| compound | symmetry | case | method | calculated energy gap [eV] | measured |
|---|---|---|---|---|---|
| zinc-blende BeS | F$\bar{4}$3m, no. 216 | biaxial ε$_∥$ = -3%, (001) plane | DFT-HSE06 | 3.8 | unstrained BeS (F-43m): band gap 5.5 eV |